| Formula | Symmetry | Functional | Remark | E_mix (ref. Pt3Ag2Cu2 and Ru3Ag2Cu2, both C2/m) [meV per atom] |
|---|---|---|---|---|
| Ru3Pt3Ag4Cu4 | P-1 | optB88-vdW | doubtful: it includes the strain energy of another functional's geometry | 7.588 |